RuAl (CsCl prototype), Σ5 (210)[001] symmetric tilt GB, Al on Ru site, substituting on the most open Ru site, one antisite atom per 1.19 nm² by DFT-r2SCAN (remark: not checked against measurements) => bulk-to-segregation-site energy difference for the solute, substitutional in bulk RuAl as reference (negative = exothermic segregation) -1.61 eV